First-principles data

| crystal | symmetry | case | functional | remark | result |
|---|---|---|---|---|---|
| cubic perovskite KSnI3 | Pm-3m | at 2 GPa | PBEsol | doubtful: the k-mesh, or the interpolation on it, may be too coarse | lowest zone-center optical phonon frequency (negative if imaginary) -42.03 cm⁻¹ |
| MoWO6 | P2_1/m, monoclinic | under biaxial strain of -1% in the (001) plane | rev-vdW-DF2 | - | largest W–ligand distance in the first coordination shell 1.990 angstrom; out-of-plane strain ε⊥ for the (001) orientation 1.646 % |